Calculated properties

## Fe2Mn5CoAl4 (I4mm)
DFT-r2SCAN results
net magnetic moment: 1.9 μB/atom